{"compound": "anatase-phase TiO2 with 2 Al substituted for Ti and 1 O atom removed in a cell of 8 formula units", "system": "minimum-energy configuration among those examined, at zero applied stress", "method": "r2SCAN+rVV10", "remark": "this method missed its lab check; a lower form of the rutile cell exists; the anatase cell is partly reconstructed; a lower form of the anatase cell exists; these methods wrongly put other TiO2 phases below rutile", "total energy with respect to the rutile phase [meV per formula unit]": -49.4}